Computed values

[r2SCAN] Zr2Ti2Zn (Cmmm): density = 5.991 g/cm³, mean distance to the nearest neighbour = 2.918 Å, lattice constant a = 4.334 Å, lattice constant b = 20.52 Å, lattice constant c = 4.283 Å, mean distance from the Zn site to its 12 nearest neighbours = 2.918 Å
[r2SCAN] VTiCoO4 (Cm, #8): density = 5.088 g/cm³, mean distance to the nearest neighbour = 1.972 Å, lattice constant a = 10.64 Å, lattice constant b = 2.964 Å, lattice constant c = 5.172 Å, β of the conventional cell = 117.4 °
[r2SCAN+D3(BJ)] CuLiCl3 (Cmc2_1, #36): density = 2.983 g/cm³, mean distance to the nearest neighbour = 2.280 Å, lattice constant a = 3.922 Å, lattice constant b = 17.07 Å, lattice constant c = 5.883 Å, mean distance from the Cu site to its 4 nearest neighbours = 2.263 Å
[r2SCAN] AgCu3Ge2S4Se2 (P1, #1): density = 4.981 g/cm³, mean distance to the nearest neighbour = 2.291 Å, lattice constant a = 6.391 Å, lattice constant b = 6.595 Å, lattice constant c = 6.628 Å, mean distance from the Ge site to its 4 nearest neighbours = 2.334 Å
[r2SCAN] PdNi4FeSb (P4/mmm, #123): density = 9.023 g/cm³, mean distance to the nearest neighbour = 2.551 Å, lattice constant a = 3.664 Å, lattice constant c = 7.114 Å, mean distance from the Ni site to its 10 nearest neighbours = 2.569 Å
[r2SCAN] Sn2Zn2As3P (C2, #5): density = 5.269 g/cm³, mean distance to the nearest neighbour = 2.450 Å, lattice constant a = 13.02 Å, lattice constant b = 5.816 Å, lattice constant c = 5.802 Å, β of the conventional cell = 116.4 °
[r2SCAN] Pb2GeCdTe4 (Cmmm): density = 7.340 g/cm³, mean distance to the nearest neighbour = 3.142 Å, lattice constant a = 8.898 Å, lattice constant b = 12.61 Å, lattice constant c = 4.477 Å, mean distance from the Cd site to its 6 nearest neighbours = 3.176 Å
[r2SCAN] Ta3HfSi2C6 (P3m1, #156): density = 8.924 g/cm³, mean distance to the nearest neighbour = 1.989 Å, lattice constant a = 3.315 Å, lattice constant c = 16.62 Å, mean distance from the Hf site to its 4 nearest neighbours = 2.133 Å
[r2SCAN] NbRu5CoAl5 (I-4m2): density = 8.168 g/cm³, mean distance to the nearest neighbour = 2.575 Å, lattice constant a = 4.238 Å, lattice constant c = 17.93 Å, mean distance from the Co site to its 14 nearest neighbours = 2.732 Å
[PBEsol] W3ReO12 (Im-3m, #229): density = 7.045 g/cm³, mean distance to the nearest neighbour = 1.890 Å, lattice constant a = 7.596 Å, mean distance from the W site to its 6 nearest neighbours = 1.906 Å
[PBEsol] BiPTe2S4 (P1), at 8 GPa: density = 6.249 g/cm³, mean distance to the nearest neighbour = 2.340 Å, shortest distance from Te to its first shell of neighbours = 2.496 Å, longest distance from Te to its first shell of neighbours = 2.885 Å, change in volume = -24.16 %
[r2SCAN] Pb4GeSTe4 (I4mm, #107): density = 7.294 g/cm³, mean distance to the nearest neighbour = 2.954 Å, lattice constant a = 4.497 Å, lattice constant c = 32.51 Å, mean distance from the Ge site to its first shell of neighbours = 2.391 Å
[PBEsol] Cs6O2ClBr (Cmmm, #65): density = 4.394 g/cm³, mean distance to the nearest neighbour = 3.015 Å, lattice constant a = 10.95 Å, lattice constant b = 10.96 Å, lattice constant c = 5.946 Å, mean distance from the Cs site to its 2 nearest neighbours = 2.893 Å
[HSE06] Ba2KO6Br (R-3, #148): density = 5.383 g/cm³, mean distance to the nearest neighbour = 2.053 Å, lattice constant a = 6.017 Å, mean distance from the Br site to its 6 nearest neighbours = 1.776 Å
[r2SCAN] Sc5As4S (I4/mmm, #139): density = 4.628 g/cm³, mean distance to the nearest neighbour = 2.691 Å, lattice constant a = 3.839 Å, lattice constant c = 27.10 Å, mean distance from the As site to its 6 nearest neighbours = 2.715 Å
[r2SCAN] InCuPtHf (P4_222, #93): density = 13.06 g/cm³, mean distance to the nearest neighbour = 2.769 Å, lattice constant a = 6.572 Å, lattice constant c = 6.499 Å
[r2SCAN] Tl7Pt3 (Im-3m, #229): density = 13.99 g/cm³, mean distance to the nearest neighbour = 2.895 Å, lattice constant a = 9.856 Å, mean distance from the Tl site to its first shell of neighbours = 2.999 Å
[HSE06] Be2GeSiAs4 (Fmm2, #42): density = 4.521 g/cm³, mean distance to the nearest neighbour = 2.284 Å
[r2SCAN] Ga4Se3S2 (C2/m, #12): density = 5.274 g/cm³, mean distance to the nearest neighbour = 2.509 Å, lattice constant a = 12.52 Å, lattice constant b = 3.690 Å, lattice constant c = 9.169 Å, β of the conventional cell = 120.4 °
[r2SCAN] Pt3Mn4 (R3) (remark: not the ground state): density = 12.56 g/cm³, mean distance to the nearest neighbour = 2.704 Å, lattice constant a = 7.331 Å, lattice constant c = 6.863 Å, mean distance from the Mn site to its 12 nearest neighbours = 2.791 Å
[r2SCAN] HfSc2O (P6_3/mmc, #194): density = 6.875 g/cm³, mean distance to the nearest neighbour = 2.491 Å, lattice constant a = 3.188 Å, lattice constant c = 15.61 Å, mean distance from the Hf site to its 12 nearest neighbours = 3.181 Å
[r2SCAN] Ga2Al2N3As (P3m1, #156): density = 4.804 g/cm³, mean distance to the nearest neighbour = 1.971 Å, lattice constant a = 3.330 Å, lattice constant c = 11.17 Å, mean distance from the N site to its 4 nearest neighbours = 1.983 Å
[PBEsol] AlCo3Mn2 (P-3m1, #164): density = 7.821 g/cm³, mean distance to the nearest neighbour = 2.419 Å, lattice constant a = 3.972 Å, lattice constant c = 9.748 Å, mean distance from the Al site to its 8 nearest neighbours = 2.442 Å
[HSE06] Na2HI (P4/mmm, #123): density = 2.604 g/cm³, mean distance to the nearest neighbour = 3.001 Å, lattice constant a = 4.298 Å, lattice constant c = 6.002 Å, mean distance from the I site to its 6 nearest neighbours = 3.026 Å
[PBEsol] CuSbF6 (P3m1, #156): density = 3.663 g/cm³, mean distance to the nearest neighbour = 1.934 Å, lattice constant a = 5.752 Å, lattice constant c = 14.21 Å
[rev-vdW-DF2] HgHO (C2/m, #12): density = 6.980 g/cm³, mean distance to the nearest neighbour = 1.659 Å, lattice constant a = 6.086 Å, lattice constant b = 4.001 Å, lattice constant c = 8.597 Å, β of the conventional cell = 98.46 °
[r2SCAN] ZrTaSi3C5 (Cm): density = 5.673 g/cm³, mean distance to the nearest neighbour = 1.933 Å, lattice constant a = 10.56 Å, lattice constant b = 3.221 Å, lattice constant c = 8.196 Å, β of the conventional cell = 119.0 °
[r2SCAN] Ti3SbO2 (P-3m1, #164): density = 6.404 g/cm³, mean distance to the nearest neighbour = 2.264 Å, lattice constant a = 3.082 Å, lattice constant c = 9.371 Å, mean distance from the Sb site to its 6 nearest neighbours = 2.925 Å
[HSE06+D3] C6Al2Cl10N2S4 (P-1), at 6 GPa: density = 2.520 g/cm³, mean distance to the nearest neighbour = 1.744 Å, shortest distance from Cl to its first shell of neighbours = 1.671 Å, longest distance from Cl to its first shell of neighbours = 2.160 Å, change in volume = -24.19 %
[PBEsol] AlCrMo4N2 (P-6m2, #187): density = 8.285 g/cm³, mean distance to the nearest neighbour = 2.275 Å, lattice constant a = 2.828 Å, lattice constant c = 14.20 Å, mean distance from the Mo site to its 3 nearest neighbours = 2.123 Å
[PBEsol] PtK2Cl6 (P4/mnc, #128): density = 3.517 g/cm³, mean distance to the nearest neighbour = 2.533 Å, lattice constant a = 6.820 Å, lattice constant c = 9.868 Å, mean distance from the Cl site to its first shell of neighbours = 2.318 Å; vs experiment: PtK2Cl6 (Fm-3m): density 3.474 g/cm³
[PBEsol] Ga2CuMn (P4/mmm, #123): density = 8.284 g/cm³, mean distance to the nearest neighbour = 2.601 Å, lattice constant a = 2.684 Å, lattice constant c = 7.180 Å, mean distance from the Cu site to its 12 nearest neighbours = 2.650 Å